Computed values

Calculations on ThHO (F-43m) with r2SCAN+rVV10 (remark: the magnetic order is undecided) yield a net spin moment of 0.16 μB per atom. With r²SCAN, we obtain for Ru4ThY (F-43m) a ΔHf of -0.29 eV per atom. Calculations on Mg6SbPN2 (R32) with r²SCAN yield a mass density of 3.52 g/cm3 and a cohesive energy per atom of 3.38 eV per atom. With derived from perturbation theory for the dielectric response (r2SCAN), we obtain for SnZrRb2Te4 (C2/c) a largest principal Born effective charge of Zr of 6.86 e and a highest principal index of refraction of 3.15. With r2SCAN, of the electrons alone, at long wavelengths, we obtain for sodium trifluoroberyllate (P2_1) an optical birefringence of 0.010 and a refr. index of 1.335. With HSE06, of the electrons alone, at long wavelengths, we obtain for cubic BZO (Pm-3m) a refr. index of 2.061 and an optical birefringence of 0.000. With r²SCAN, we obtain for Bi2O3 (P-421c) a high-frequency dielectric constant ε∞ of 5.72, a min ω_opt(Γ) of 30 cm^-1, a maximum zone-center phonon frequency with LO-TO splitting of 646 cm^-1 and a mean polar phonon frequency of 82 cm^-1. Calculations on Pt3Li (P-6m2) with r²SCAN yield a mass density of 16.88 g/cm3, a cohesive energy per atom of 4.93 eV per atom and a total DOS at the Fermi energy of 0.873 per eV per atom.